Simulation summary

Calculations on the (001) surface plane of Al2Cu2Pt in C2/m (8.9 Å film) with PET-OMat-S (machine-learned potential) yield a surface energy of 1.5 J/m^2.
Calculations on the (110) surface plane of Nb2CN in P4/mmm (8.8 Å film) with DFT-PBEsol yield a surface energy of 1.6 J/m^2.
Calculations on the (11-20) surface plane of ScLuPCl in R3m (7.6 Å film) with DFT-PBEsol yield a surface energy of 1.2 J/m^2.
Calculations on the (11-20) surface plane of Ga2NP in P3m1 (5.3 Å film) with PBEsol+D3(BJ) (remark: doubtful: it includes the strain energy of another functional's geometry) yield a surface energy of 1.1 J/m^2.
With DFT-PBEsol, we obtain for the (010) surface of In2Ga3P2As3 in Imm2 (4.1 Å film) a surface energy of 0.6 J/m^2.
With DFT-PBEsol, we obtain for the (010) surface of Rb2CaHfSe4 in C2/m (6.1 Å film) a surface energy of 0.5 J/m^2.
With PET-MAD-S 1.6 (machine-learned potential), we obtain for the (001) surface plane of Al9Ir2 in P2_1/c (8.7 Å film) a surface energy of 1.8 J/m^2.
With PET-OMat-S (machine-learned potential), we obtain for the (110) surface plane of rock-salt LiCl in Fm-3m (10.7 Å film) a surface energy of 0.3 J/m^2.
With DFT-PBE, we obtain for the (010) surface plane of In5AlAs6 in Cm (6.4 Å film) (remark: doubtful: it includes the strain energy of another functional's geometry) a surface energy of 0.5 J/m^2.
With DFT-PBEsol, we obtain for the (110) surface plane of MgTe in Fm-3m (4.2 Å film) a surface energy of 0.4 J/m^2.
Calculations on the (110) surface plane of TiHf2N3 in I4/mmm (8.9 Å film) with PET-MAD-S 1.6 (machine-learned potential) yield a surface energy of 1.4 J/m^2.
With DFT-PBEsol, we obtain for the (001) surface plane of sanmartinite (WZnO4) (10.0 Å film) (remark: doubtful: it includes the strain energy of another functional's geometry) a surface energy of 1.2 J/m^2.
With SCAN, we obtain for the (010) surface plane of Ta2O5 in Cmmm (19.5 Å film) (remark: doubtful: it includes the strain energy of another functional's geometry) a surface energy of 0.8 J/m^2.
With MACE-MPA-0 (machine-learned potential), we obtain for the (11-20) surface plane of NiTiSi4 in R-3m (3.6 Å film) a surface energy of 1.4 J/m^2.
Calculations on the (100) surface plane of Pd2CaGe2 in I4/mmm (6.5 Å film) with DFT-PBE yield a surface energy of 0.9 J/m^2.
With DFT-PBEsol, we obtain for the (11-20) surface of HfNiSi4 in R-3m (7.3 Å film) a surface energy of 1.6 J/m^2.
With PET-OMat-S (machine-learned potential), we obtain for the (110) surface of GeCo in Pm-3m (10.4 Å film) a surface energy of 0.6 J/m^2.
Calculations on the (10-10) surface plane of Ni2Co3Ir in P-3m1 (8.8 Å film) with vdW-DF-C09 (remark: doubtful: it includes the strain energy of another functional's geometry) yield a surface energy of 3.0 J/m^2.
When TiO2 (rutile, P42/mnm) is measured, the mean surface energy is 2.2 J/m² (anhydrous surface). Calculations on the (100) surface plane of TiO2-II in Pbcn (11.3 Å film) with MACE-MPA-0 (machine-learned potential) yield a surface energy of 1.0 J/m^2.
Calculations on the (100) surface plane of Al2GaPAs2 in I-4m2 (8.0 Å film) with MACE-MPA-0 (machine-learned potential) yield a surface energy of 0.6 J/m^2.
With DFT-PBE, we obtain for the (100) surface of CdSb2 in Pna21 (5.7 Å film) a surface energy of 0.2 J/m^2.
Calculations on the (110) surface of RbAuO in I4/mmm (14.0 Å film) with MACE-MPA-0 (machine-learned potential) yield a surface energy of 0.2 J/m^2.
Calculations on the (11-20) surface plane of PbCaS2 in R-3m (8.1 Å film) with rSCAN (remark: doubtful: it includes the strain energy of another functional's geometry) yield a surface energy of 0.6 J/m^2.
Calculations on the (11-20) surface plane of Sr2N in R-3m (9.5 Å film) with DFT-PBEsol yield a surface energy of 0.6 J/m^2.
Calculations on the (010) surface plane of γ-TeO2 (7.7 Å film) with DFT-PBE yield a surface energy of 0.3 J/m^2.
Calculations on the (11-20) surface plane of AlGaAsSb in R3m (4.2 Å film) with DFT-PBEsol yield a surface energy of 0.5 J/m^2.
With PET-OMat-S (machine-learned potential), we obtain for the (010) surface of Mg2SnO4 in Pbam (14.7 Å film) a surface energy of 0.9 J/m^2.
With SevenNet-l3i5 (machine-learned potential), we obtain for the (100) surface plane of CdZn2O3 in Cmc2_1 (10.2 Å film) a surface energy of 0.8 J/m^2.
With SevenNet-0 (machine-learned potential), we obtain for the (100) surface of KMnP in P4/nmm (5.7 Å film) (remark: not the ground state) a surface energy of 0.6 J/m^2.
With DFT-PBE, we obtain for the (11-20) surface plane of Nb2C in P-3m1 (4.7 Å film) a surface energy of 3.0 J/m^2.
Measurements on TiC (Fm-3m) find a mean surface energy of 1.19 J/m² (polycrystal). With DFT-PBEsol, we obtain for the (10-10) surface of TiC in P63/mmc (6.2 Å film) a surface energy of 2.0 J/m^2.
With PET-MAD-S 1.6 (machine-learned potential), we obtain for the (100) surface of PtPdGeSi in Pmn21 (5.4 Å film) a surface energy of 1.4 J/m^2.